Computed values

TM run on W4C2SiGe (P-6m2) finished: ΔH_f = 0.0 eV atom⁻¹